First-principles data

optB88-vdW on rev-vdW-DF2 geometries run on pristine Ru(0001), ordered monolayer of the amine C10H6F17N (R-NH2 → RNH2*, R = 1H,1H,2H,2H-perfluorodecyl), packing density 3.17 molecules/nm², 2 per supercell (remark: not checked against measurements; noisy by about 0.05 eV) finished: work function of the uncoated surface = 5.32 eV
LC-ωPBE-D3(BJ)/SMD//B3LYP-D4 run on transformation of HF plus Sn(OH)(OSnOH) into SnF(OH) plus Sn(OH)2 under aqueous conditions, in pure water, 1 M undissociated molecules, continuum solvation only (remark: checked against only a few measurements; the continuum hydrates HF too weakly) finished: Gibbs energy of reaction at 25 °C = -56.0 kJ/mol
PBEsol on r2SCAN geometries run on Ni2Al3 (P-3m1, trigonal), Hf diffusion by exchange with a vacancy, initial configuration Hf on Ni site plus V(Ni), ground-state pair has Hf shifted to the Al site (remark: the same calculation in r2SCAN missed its lab check; may not be converged with the cell's size; an upper bound) finished: activation energy of diffusion at a fixed vacancy concentration = 0.59 eV
r2SCAN run on NiSi2 (Fm-3m), Zn migration by the interstitial mechanism finished: Bader charge of Zn (in the lowest state) = 0.24 e, magnetic moment of Zn (in the lowest state) = 0 μB, relaxation volume (in the lowest state) = 16.2 Å³, shortest Zn-Ni distance (in the lowest state) = 2.25 Å, shortest Zn-Si distance (in the lowest state) = 2.28 Å
HSE06 ΔSCF on r2SCAN+rVV10 geometries run on (-111)-oriented monoclinic ZrO2 after surface hydroxylation (4.5 × 10¹⁴ OH/cm² in bridging sites), C atom (in C4H11N2Zr; bonded to 3 H and N; one of 3 alike) of the adsorbed product of the step O-Zr(NMe2)3* → O-Zr(NMe2)(NMeCH2)* + HNMe2 (earlier: Zr(NMe2)4 binds at O-H and loses NMe2 as HNMe2), coverage 0.75 × 10¹⁴ cm⁻² (remark: not checked against measurements; the product may have lower forms) finished: core-level C 1s binding-energy shift (relative to C bonded to 3 H and N in gaseous Zr(NMe2)4, a mean over 8 such atoms) = -0.78 eV
r2SCAN + harmonic transition-state theory run on MoSi2 (moly disilicide) (I4/mmm, tetragonal), Cl hopping between interstitial positions, kick-out of Si by Cl, fastest direction within the (001) plane, 1 bar each of HCl and H2, dilute limit, no compound formation (remark: not checked against measurements; one saddle of the network is mostly a move of host atoms, with an assumed prefactor) finished: log10 of the permeability in atoms/(m s) (100 °C) = -124.3, log10 of the permeability in atoms/(m s) (400 °C) = -61.1, log10 of the permeability in atoms/(m s) (800 °C) = -31.7
optB86b-vdW run on monolayer SnS2 on a polar monolayer of CuGaP2Se6, √3×√3 on 1×1 cells, rotated by 30°, the polar layer strained to fit, the polar layer's dipole towards SnS2, which lies on its side with the Cu (remark: not checked against measurements) finished: valence band maximum relative to the vacuum above = -5.790 eV, conduction band minimum relative to the vacuum above = -5.346 eV
r2SCAN run on HfO2 (hafnium dioxide) (Pca21, orthorhombic), Sr dopant on a Hf site, spin state with total moment 0 μB for defect charge 0 and 1 μB for defect charge -1 (remark: one charge is never the lowest (negative U); from an extrapolated curve; such values missed their lab check) finished: relaxation energy (charge 0, from the geometry of charge -1) = 1.20 eV, Huang Rhys factor (charge 0, from the geometry of charge -1) = 33, relaxation energy (charge -1, from the geometry of charge 0) = 3.93 eV, Huang Rhys factor (charge -1, from the geometry of charge 0) = 170
r2SCAN run on amorphous In-Ga-Zn-O (In:Ga:Zn = 2:3:1), O atom (bonded to 1 In, 2 Ga and 1 Zn; 2.51 Å from the defect) at an O vacancy (charge +2; the missing O was bonded to 2 In, 1 Ga and 1 Zn; nearest metals In at 2.3 Å, Zn at 2.3 Å, In at 2.9 Å, Ga at 2.9 Å and Ga at 3.4 Å) (remark: such values missed their lab check; a learned potential made the glass) finished: quadrupole coupling C_Q of ¹⁷O = 2.11 MHz, field-gradient asymmetry η = 0.68
ωB97X-D3(BJ) run on the transition state of the gas-phase protolysis RuCl4 + HN(CH3)2 → Ru(N(CH3)2)Cl3 + HCl, singlet path finished: magnitude of the imaginary frequency = 353 cm-1, total Hirshfeld charge on the first reactant's atoms = -0.14 e
ωB97M-V//ωB97X-D3(BJ) run on reactant complex of the gas-phase ligand exchange WH2Cp2 + BCl3 → WHCp2Cl + BHCl2, spin multiplicity 1 (remark: not checked against measurements) finished: enthalpy at 298 K relative to the separated reactants = -41.6 kJ/mol
RPBE//rev-vdW-DF2 run on reaction SiH3CH3* → CH3* + SiH3* on Si-terminated Mo3Si(110) precovered with 7.4 CH3 per nm², slab cell with a surface area of 1.35 nm² (remark: not checked against measurements; the layer rearranges into a higher form than its reference, and a lower one may exist; the layer rearranges into a lower form than its reference; the layer has a lower arrangement that the search missed) finished: reaction energy (each species adsorbed separately) = 0.72 eV
TASK run on an O vacancy near the interface of Al2O3 on Ga-terminated GaAs(001), 5.9 Å into the amorphous Al2O3 from interface 2, the lower cation-terminated (001) face of GaAs against Al2O3, at a site bonded to 3 Al (remark: one site in one model; one charge is only metastable; includes a wider rearrangement of the stack; a lower structure may be missing; the same calculation in HSE06 missed its lab check) finished: transition level above valence band of GaAs (+2/+1) = 2.39 eV
ωB97X-D3(BJ) run on gas-phase ligand exchange SiH3N(CH3)2 + Si(CH3)3(N(CH3)2) → SiH2(N(CH3)2)2 + SiH(CH3)3 finished: reaction entropy at 298 K and 1 bar = -13.8 J/(mol K), zero-point contribution to the reaction enthalpy = 2.4 kJ/mol
rev-vdW-DF2 run on amorphous SiO2 with 4.1 OH/nm², band of the O-H stretch of hydrogen-bonded OH bonded to Si (the higher in wavenumber of 2 such; one mode per cell) at the reacting site before the step O-H* + SiMe3(OMe) → O-SiMe2(OMe)* + CH4, 1.5 nm² per periodic cell (remark: such values missed their lab check in r2SCAN+rVV10; one small patch, and a learned potential made the glass) finished: harmonic wavenumber = 3444 cm-1
rev-vdW-DF2 run on SiH2I2 adsorbed on Ru/Si-terminated CsCl-type RuSi(110) precovered with 3.1 PF3 per nm², slab cell with a surface area of 0.97 nm² (remark: it may split as it lands) finished: net Bader charge on the adsorbate = 0.16 e, work function change on adsorption = -0.22 eV, highest harmonic wavenumber of the adsorbate = 2156 cm-1
rev-vdW-DF2 run on loss of one H atom from adsorbed RuH(PF3)2 to the Al/Ru-terminated RuAl(110) surface, leaving Ru(PF3)2* and H* (remark: this method missed its lab check; the saddle has no imaginary mode on a rigid slab) finished: activation barrier from the adsorbed reactant = 0.04 eV
RPBE//rev-vdW-DF2 run on reaction Ti(N(CH3)2)3(Cp)* → Ti(N(CH3)2)3* + (Cp)* on Si-terminated C54-TiSi2(111) precovered with 7.7 CH3 per nm², slab cell with a surface area of 1.82 nm² (remark: the surface itself rearranges; only an estimate, as no saddle converged) finished: energy of the transition state relative to the gas-phase reactant = 2.96 eV
DD-PBE0 on HSE06 geometries run on sinoite (disilicon dinitride oxide), Al–B complex (Al(Si)–B(Si)), charge -1, spin 1/2, about C1 symmetry, nucleus: Al with 1 O at 1.71 Å and 3 N at 1.80 to 1.90 Å, part of the defect, 1.9 Å from the atom with the most spin (remark: the sign means little, as η is near 1) finished: quadrupole coupling eQVzz/h of ²⁷Al = 5.71 MHz
HSE06 on r2SCAN geometries run on amorphous In-Ga-Zn-O (In:Ga:Zn = 3:1:1), Ga atom (bonded to 4 O; 3.86 Å from the defect) at an O vacancy (charge +2; the missing O was bonded to 2 In and 1 Ga; nearest metals Ga at 2.1 Å, In at 2.2 Å, In at 2.3 Å, In at 3.2 Å and Zn at 3.3 Å) (remark: such values missed their lab check; a learned potential made the glass; includes a lasting rearrangement of the glass) finished: quadrupole coupling C_Q of ⁷¹Ga = -18.8 MHz
r2SCAN+rVV10 run on pyridine adsorbed on amorphous Ta2O5 with 4.7 OH per nm², coverage 0.79 per nm², intact (remark: distant slab atoms move, so it may depend on the cell's size; one small patch, and a learned potential made the glass; the surface is metastable, as it has a lower form) finished: deformation energy of the surface = 0.52 eV, deformation energy of the adsorbate = 0.03 eV, interaction energy of the deformed adsorbate and surface = -2.04 eV, nonlocal dispersion term of the adsorption energy = -0.46 eV
optB88-vdW on rev-vdW-DF2 geometries run on bare Ta(110), ordered monolayer of the alkyne C6H10 (R-C≡CH → RCC* + ½ H2, R = butyl), 5.21 molecules per nm², 2 per cell (remark: not checked against measurements) finished: reaction energy per molecule (from the uncoated surface and the gas, negative if favourable) = -4.00 eV
ωB97M-V/C-PCM//B3LYP-D4 run on Si-N scission by HF with H3PO4 (aqueous, SiCN modeled as the cluster Si(CH3)(NH2)2-NHSiH3), associative mechanism, 3 additional explicit waters, preformed etchant complex at 1 mol/L (remark: this method missed its lab check) finished: Gibbs energy of the reactant complex relative to the separated reactants (25 °C) = 3.0 kJ/mol, Gibbs energy of the first transition state relative to the separated reactants (Si-F forms, 25 °C) = 18.5 kJ/mol, Gibbs energy of the first intermediate relative to the separated reactants (adduct, 25 °C) = -48.5 kJ/mol, Gibbs energy of the second intermediate relative to the separated reactants (adduct, 25 °C) = -10.9 kJ/mol, Gibbs energy of the third transition state relative to the separated reactants (Si-O forms and H transfer, 25 °C) = 2.5 kJ/mol, Gibbs energy of the third intermediate relative to the separated reactants (adduct, 25 °C) = -72.8 kJ/mol
r2SCAN+rVV10 run on β-phase Si3N4(0001) at coverages of 6.0 NH2 nm⁻² and 6.0 NH nm⁻², reaction N-SiHCl2* + N → N-SiCl2* + NH (hydrogen abstraction by a radical; following N-H* + SiHCl3 → N-SiHCl2* + HCl; the grafted Si is bonded to one NH of the surface), A_cell = 1.50 nm² (remark: no other adsorption site was searched) finished: zero-point correction to the adsorption energy before reaction = 0.01 eV